Within r2SCAN on HSE06 geometries, Fe on Ga's site in wurtzite GaN (P63mc) (charge 0, spin 5/2, about C3v symmetry, nucleus: Ga with 4 N at 1.94 to 1.95 Å, 3.18 Å from the atom with the most spin, mean of 3 alike) is found to have a C_Q(⁶⁹Ga) of 3.55 MHz and a net spin within the atom's Voronoi cell of 0.010 electrons.